First-principles data

Calculations on a Co-for-Ni substitution (CoNi) (next to 4 Pt and 6 Si) in Pt4Ni4Ge3Si5 (Pm, #6) (1 in every 8 substituted) with DFT-r2SCAN (remark: doubtful: it includes the strain energy of another functional's geometry) yield a substitution energy of 0.0 eV.